Task: estimate the transition-state theory on HSE06-D3(BJ)//r2SCAN+rVV10 result for the etch step (*Si)2(*SiCl)GeCl + HCl(g) → (*Si)2GeCl2 + *SiHCl (HCl breaking the Ge-Si dimer bond; Ge in place of the reacting Si atom) on (2×1)-reconstructed Si(100) carrying one Cl on every dimer atom (1.18 nm² surface cell) (remark: r2SCAN+rVV10 missed its lab check on barriers; a lower path may exist).
Answer: log10 r (r in s⁻¹ per free site) from the gas phase at 1 Torr, 25 °C -27.8, log10 r (r in s⁻¹ per free site) from the gas phase at 1 Torr, 250 °C -14.6, log10 r (r in s⁻¹ per free site) from the gas phase at 1 Torr, 600 °C -7.4, log10 of the rate constant (s⁻¹) from the adsorbed state at 25 °C -21.6 and log10 of the rate constant (s⁻¹) from the adsorbed state at 250 °C -7.3

Task: estimate the transition-state theory on rev-vdW-DF2//r2SCAN+rVV10 result for the etch step (*O)3SiF + CH3F(g) → (*O)2SiF2 + *OCH3 (CH3F breaking the Si-O back bond) on α-cristobalite SiO2(101) surface with 4.9 single silanols/nm² (1.63 nm² surface cell) (remark: r2SCAN+rVV10 missed its lab check on barriers).
Answer: log₁₀ of the barrier-crossing rate (s⁻¹ per free site) from the gas phase at 25 °C and 1 Torr -36.1, log₁₀ of the barrier-crossing rate (s⁻¹ per free site) from the gas phase at 250 °C and 1 Torr -19.7, log₁₀ of the barrier-crossing rate (s⁻¹ per free site) from the gas phase at 600 °C and 1 Torr -10.8, log10 of the rate constant in s⁻¹ for reaction from the adsorbed state at 25 °C -32.4, log10 of the rate constant in s⁻¹ for reaction from the adsorbed state at 250 °C -13.5 and log10 of the rate constant in s⁻¹ for reaction from the adsorbed state at 600 °C -3.4